adsorbed AsH<sub>3</sub> on a bare α-Al<sub>2</sub>O<sub>3</sub> (0001) surface, non-dissociative adsorption, θ = 0.73 nm⁻²
functional: r²SCAN+rVV10
net QTAIM charge of the adsorbate: 0.04 e
adsorption-induced vacuum level shift: -0.67 eV

ZnEt2 adsorbed on bare TiN(111), ending in Ti, non-dissociative adsorption, θ = 0.68 nm⁻²
functional: r²SCAN+rVV10
remark: the slab's magnetism is unchecked; the slab's magnetism is probably much exaggerated; at best metastable, as a reacted form is lower in r2SCAN+rVV10
net QTAIM charge of the adsorbate: -2.06 e
ΔΦ: -0.63 eV
adsorbate spin magnetic moment from Hirshfeld partitioning (absolute value): 0.13 Bohr magnetons

atomic N adsorbed on bare cubic TaN(100), distorted, adsorbate density 0.65 nm^-2
functional: r²SCAN+rVV10
remark: the thin slab distorts; the surface is metastable, as it has a lower form; a bond of the surface opens
net QTAIM charge of the adsorbate: -1.12 e
ΔΦ: 0.79 eV
adsorbate spin magnetic moment from Hirshfeld partitioning (absolute value): 0.00 Bohr magnetons

AlMe2(OiPr) adsorbed on Si(100)-(2×1), with one OH and one H on each dimer, and every OH on the same side of the row, coverage 0.85 per nm², intact
functional: r²SCAN+rVV10
net QTAIM charge of the adsorbate: 0.05 e
adsorption-induced vacuum level shift: 0.33 eV